the gas-phase reaction Zr(nBu)(NMe2)3 → ZrH(NMe2)3 + C4H8 (C4H8: 1-butene) was studied in CCSD(T)//PBE0-D3(BJ) (remark: not checked against measurements), where its ΔH_rxn at 298 K equals 108.4 kJ/mol.
Within PBE0-D3(BJ), the gas-phase reaction Al(CH3)2I → Al(CH3)I + CH3 (remark: not checked against measurements) is found to have a ΔrH(298 K) of 326.5 kJ/mol and a reaction entropy at 298 K and 1 bar of 152 J/(mol K).
Within ωB97M(2)//PBE0-D3(BJ), the gas-phase reaction AlH2I → AlI + H2 (remark: not checked against measurements) is found to have a ΔrH(298 K) of 62.8 kJ/mol.
the gas-phase abstraction WBr5 + CH3 → WBr4 + CH3Br was studied in CCSD(T)//ωB97X-D3(BJ) (remark: the same calculation in ωB97M-V missed its lab check on transition metals' reaction enthalpies; strong spin-orbit coupling is left out), where its ΔrH(298 K) equals -103.8 kJ/mol.
Within ωB97M-V//PBE0-D3(BJ), the gas-phase reaction Bi(NMe2)3 + NH3 → Bi(NH2)(NMe2)2 + HNMe2 (remark: not checked against measurements) is found to have a ΔH_rxn at 298 K of 3.6 kJ/mol, a ΔG (298 K, 1 bar) of -6 kJ/mol, a ΔG (500 K, 1 bar) of -13 kJ/mol and a ΔG (700 K, 1 bar) of -21 kJ/mol.
Within ωB97M-V//PBE0-D3(BJ), the gas-phase reaction Al(CH2CHCH2)(C2H5)2 → AlH(CH2CHCH2)(C2H5) + C2H4 (remark: this method missed its lab check) is found to have a ΔrH(298 K) of 119.9 kJ/mol.
the gas-phase reaction W(NtBu)2(NMe2)2 + H2 → W(NtBu)2H(NMe2) + HNMe2 was studied in ωB97M-V//PBE0-D3(BJ) (remark: not checked against measurements), where its ΔH_rxn at 298 K equals 48.7 kJ/mol, its ΔG (298 K, 1 bar) equals 33 kJ/mol, its ΔG (500 K, 1 bar) equals 21 kJ/mol and its ΔG (700 K, 1 bar) equals 10 kJ/mol.
Within PBE0-D3(BJ), the gas-phase reaction ZnH(NEtMe) → Zn + HNEtMe (remark: not checked against measurements) is found to have a ΔH_rxn at 298 K of -1.8 kJ/mol and a reaction entropy at 298 K and 1 bar of 113 J/(mol K).
the gas-phase reaction cyclo[C(CH2CH3)CH2CH2CH2CH2CH] → cyclo[C(CH2CH3)CHCH2CH2CHCH] + H2 was studied in PBE0-D3(BJ) (remark: not checked against measurements), where its ΔrH(298 K) equals 126.6 kJ/mol and its reaction entropy at 298 K and 1 bar equals 127 J/(mol K).
Within PBE0-D3(BJ)//ωB97X-D3(BJ), the gas-phase reaction Zr(N(CH3)2)4 + cyclo[CH2SiH2CH2SiH2] → Zr(CH2SiH2CH2SiH2N(CH3)2)(N(CH3)2)3 (second reactant: a molecular model of a carbosilane ring of two Si; surface modeled: a low-k organosilicate) (remark: not checked against measurements; the new group bends back onto the metal, which a surface may not allow) is found to have a ΔrH(298 K) of -77.2 kJ/mol.
Within r2SCAN-D4//ωB97X-D3(BJ), the gas-phase oxidative addition IrCp + Si2H6 → Ir(SiH3)2Cp (remark: the same calculation in ωB97M-V missed its lab check on transition metals' reaction enthalpies; strong spin-orbit coupling is left out) is found to have a ΔrH(298 K) of -350.9 kJ/mol.
Within ωB97M-V//ωB97X-D3(BJ), the gas-phase reaction HfI4 + Si(NH2)4 → Hf(NH2)I3 + SiI(NH2)3 (second reactant: a molecular model of an amino group; surface modeled: silicon nitride) (remark: not checked against measurements; the pair has a much lower bound form, so the molecule may stay on the site instead) is found to have a ΔrH(298 K) of 34.0 kJ/mol, a ΔGr at 1 bar and 100 °C of 6.7 kJ/mol, a ΔGr at 1 bar and 200 °C of -1.1 kJ/mol, a ΔGr at 1 bar and 300 °C of -8.9 kJ/mol and a ΔGr at 1 bar and 400 °C of -16.8 kJ/mol.
Within CCSD(T)//ωB97X-D3(BJ), the gas-phase conversion of Pt(CH2CHCH2)2 to Pt(CH2CHCH2)(CH3O) via protonolysis by CH3OH with release of CH3CHCH2 (remark: the same calculation in ωB97M-V missed its lab check on transition metals' reaction enthalpies) is found to have a ΔrH(298 K) of 67.8 kJ/mol.
Within ωB97M-V//ωB97X-D3(BJ), the gas-phase addition MoO2(acac)2 + SiH4 → MoH(O)(SiH3O)(acac)2 (acac: acetylacetonate) (remark: not checked against measurements) is found to have a ΔrH(298 K) of -22.9 kJ/mol, a ΔGr at 1 bar and 100 °C of 33.7 kJ/mol, a ΔGr at 1 bar and 200 °C of 49.3 kJ/mol, a ΔGr at 1 bar and 300 °C of 64.9 kJ/mol and a ΔGr at 1 bar and 400 °C of 80.4 kJ/mol.
the gas-phase reaction HF + SiH(NH2)3 → H2 + SiF(NH2)3 (second reactant: a molecular model of a hydride on nitride; surface modeled: silicon nitride) was studied in ωB97M-V//ωB97X-D3(BJ) (remark: not checked against measurements), where its ΔrH(298 K) equals -157.3 kJ/mol, its ΔGr at 1 bar and 100 °C equals -148.6 kJ/mol, its ΔGr at 1 bar and 200 °C equals -146.5 kJ/mol, its ΔGr at 1 bar and 300 °C equals -144.7 kJ/mol and its ΔGr at 1 bar and 400 °C equals -143.0 kJ/mol.
the gas-phase conversion of GeCl4 to GeCl3OCHO via protonolysis by HCOOH with release of HCl was studied in PW6B95-D3(BJ)//ωB97X-D3(BJ), where its ΔrH(298 K) equals 35.3 kJ/mol.
Within PBE0-D3(BJ)//ωB97X-D3(BJ), the gas-phase reaction Mo(cyclo[CH2CHCHCHCHCHCH])(CO)2 + SiH3NHSiH3 → MoH(cyclo[CH2CHCHCHCHCHCH])(N(SiH3)2)(CO)2 (second reactant: a molecular model of an imide bridge; surface modeled: silicon nitride) (remark: not checked against measurements) is found to have a ΔrH(298 K) of -45.4 kJ/mol.
the gas-phase reaction Al(OiPr)3 → Al(OH)(OiPr)2 + propene was studied in ωB97M-V//PBE0-D3(BJ) (remark: not checked against measurements), where its ΔH_rxn at 298 K equals 58.9 kJ/mol, its ΔG (298 K, 1 bar) equals 1 kJ/mol, its ΔG (500 K, 1 bar) equals -41 kJ/mol and its ΔG (700 K, 1 bar) equals -83 kJ/mol.
the gas-phase oxidative addition Ru(chd)(CO)2 + SiH2Cl2 → Ru(SiH2Cl)(chd)Cl(CO)2 (chd: 1,3-cyclohexadiene) was studied in PBE0-D3(BJ)//ωB97X-D3(BJ) (remark: the same calculation in ωB97M-V missed its lab check on transition metals' reaction enthalpies), where its ΔrH(298 K) equals -54.5 kJ/mol.
the gas-phase abstraction TaCl5 + H → TaCl4 + HCl was studied in PBE0-D3(BJ)//ωB97X-D3(BJ) (remark: the same calculation in ωB97M-V missed its lab check on transition metals' reaction enthalpies; strong spin-orbit coupling is left out), where its ΔrH(298 K) equals -72.3 kJ/mol.
the gas-phase reaction CH3C(O)OH + SiH(OSiH3)3 → H2 + Si(OSiH3)3(OC(O)(CH3)) (second reactant: a molecular model of a hydride; surface modeled: silica) was studied in PW6B95-D3(BJ)//ωB97X-D3(BJ) (remark: not checked against measurements), where its ΔrH(298 K) equals -107.9 kJ/mol.
the gas-phase reaction Sc(NMe2)3 + H2O → Sc(NMe2)2(OH) + HNMe2 was studied in CCSD(T)//PBE0-D3(BJ) (remark: not checked against measurements; a structure keeps a stray imaginary mode), where its ΔH_rxn at 298 K equals -70.2 kJ/mol.
the gas-phase reaction cyclo[CH(SiI3)CHCHCHCH] → cyclo[CHCHCHCHCHI] + SiI2 was studied in PBE0-D3(BJ) (remark: not checked against measurements), where its ΔrH(298 K) equals 287.7 kJ/mol and its reaction entropy at 298 K and 1 bar equals 189 J/(mol K).
the homogeneous gas reaction InF3 + H → InF2 + HF (abstraction by H) was studied in r2SCAN-D4//ωB97X-D3(BJ), where its ΔrH(298 K) equals -141.3 kJ/mol.